Simulation summary

Formula & Symmetry & Case & Functional & Remark & Result \\
\hline
AgC4N3 & Ima2 & Pb substituting for Ag, 1 in 4 & DFT (LDA) & - & net magnetic moment of the simulation cell (spin only) 0.999 μ_B; highest spin moment of any atom 0.238 μ_B \\
khatyrkite (Al$_2$Cu) & - & Nb atom occupying a Cu lattice site, 6.25% Nb & DFT-r2SCAN & - & average DOS within approximately ±0.4 eV of the Fermi level 0.347 states/eV per atom \\
trigonal MgCd$_2$STe$_2$ & No. 156 & In atom occupying a Cd lattice site (next to 3 S and 1 Te), 1 in 8 & DFT-PBEsol & doubtful & net magnetic moment of the simulation cell (spin only) 0.106 μ_B; highest spin moment of any atom 0.023 μ_B \\
Sc5In2GaN8 & Cm & C substituting for N (site 7 of 8), 1 in 32 & DFT (LDA) & - & calculated largest E$_g$ near the Fermi energy 1.026 eV; calculated energy separation between the highest filled and lowest empty states 0.000 eV \\
BaPtGa$_3$ & - & thin (100)-oriented layer, about 11 Å thick, with Al for the outermost Ga & DFT-r2SCAN & - & average DOS within approximately ±0.2 eV of the Fermi level 0.589 states/eV per atom \\
Mg2PbS3 & P-3m1 & - & PET-OMat-S (machine-learned potential) & - & C44 44.06 GPa; Poisson's ratio from the Hill-averaged bulk and shear moduli 0.244; longitudinal wave velocity of the polycrystalline aggregate 5.030 km s⁻¹; polycrystalline shear wave velocity 2.925 km s⁻¹; Debye temperature from elastic constants 351.4 K \\
trigonal InAl$_5$P$_3$Sb$_3$ & No. 156 & - & DFT-HSE06 & - & calculated largest E$_g$ near the Fermi energy 0.271 eV; calculated energy separation between the highest filled and lowest empty states 0.271 eV \\
orthorhombic In$_3$Al$_2$N$_2$P$_3$(100) surface & No. 44 & 5.6 Å film & DFT-PBEsol & - & VBM depth below vacuum 5.0 eV \\